First-principles data

We ran vdW-DF-C09 on Ga₃Al₂Sb₅ (Imm2) and found that its hole mass (harmonic mean over directions) is 0.087 m_e.
We ran r2SCAN+rVV10 on Na₂Cu₂TeO₆ (C2/m) (remark: doubtful) and found that its hole mass (harmonic mean over directions) is 3.594 m_e.
When MgZn₂Te₃ (P3m1) is calculated with PBEsol, the hole mass (harmonic mean over directions) is 0.263 m_e.
When Sr₂CaF₆ (Immm) (external pressure of 10 GPa) is calculated with PBEsol (remark: doubtful), the hole mass (harmonic mean over directions) is 2.335 m_e.
We ran PBEsol+D3(BJ) on a sheet of Ga2SeS (remark: doubtful) and found that its hole mass (harmonic mean over directions) is 3.495 m_e.
When Mg₂Cd₂Te₃Se (C2) ((001) plane strained biaxially by -0.5%) is calculated with PBEsol, the hole mass (harmonic mean over directions) is 0.279 m_e, the energy relative to the unstrained cell is 0.292 meV/atom and the mean in-plane stress, positive in tension is -0.249 GPa.
When YScAlN₃ (Imm2) ((001) plane strained biaxially by +1.2%) is calculated with r2SCAN, the hole mass (harmonic mean over directions) is 0.429 m_e, the energy relative to the unstrained cell is 4.315 meV/atom and the mean in-plane stress, positive in tension is 5.135 GPa.
We ran r2SCAN on GaLuO₃ (R32) and found that its hole mass (harmonic mean over directions) is 1.976 m_e.
We ran mBJ on Zn2GaAl3O8 (Cm) (remark: doubtful) and found that its hole mass (harmonic mean over directions) is 1.924 m_e.
We ran PBE+D3(BJ) on PbFCl-type BaFI (uniaxially strained by -0.75% along [110]) (remark: doubtful) and found that its hole mass (harmonic mean over directions) is 0.917 m_e.
In experiments on unstrained MnS (α, Fm-3m), the ordered moment is 5 μB (for Mn, 4.2 K). We ran LDA on manganese sulfide (MnS) (Cmc2₁) (+1.5% strain along [100], no Poisson relaxation) and found that its hole mass (harmonic mean over directions) is 1.191 m_e and its largest spin moment on one atom is 3.748 μB.
When GeSi₃O₈ (P2/m) (-2.4% strain along [100], no Poisson relaxation) is calculated with PBEsol, the hole mass (harmonic mean over directions) is 1.232 m_e, the energy relative to the unstrained cell is 6.456 meV/atom and the uniaxial stress, positive in tension is -9.904 GPa.
We ran r2SCAN on SbTiNbO₆ (P1̄) and found that its hole mass (harmonic mean over directions) is 1.089 m_e.
When MgZnO₂ (Pmn2₁) ((001) plane strained biaxially by +1%) is calculated with PBE, the hole mass (harmonic mean over directions) is 0.852 m_e, the energy relative to the unstrained cell is 1.426 meV/atom and the mean in-plane stress, positive in tension is 1.729 GPa.
When YInAl₂N₄ (R3m) is calculated with WC, the hole mass (harmonic mean over directions) is 0.650 m_e.
We ran PBE on HfZrSe₄ (P4̄m2) (remark: doubtful: the gap is so narrow that the bands may be inverted) and found that its hole mass (harmonic mean over directions) is 0.271 m_e.